Calculated properties

| compound | space group | method | Θ_D (elastic) [K] |
|---|---|---|---|
| hexagonal Cu2Ti | P6/mmm | DFT (PBEsol) | 418.1 |
| monoclinic PbSi4O9 | C2 | DFT (PBEsol) | 569.6 |
| orthorhombic Li4RbCsP2 | Pmm2 | DFT (PBEsol) | 250.8 |
| orthorhombic GaIn4N5 | Imm2 | PET-OMAD-S+D3(BJ) (machine-learned potential) | 390.4 |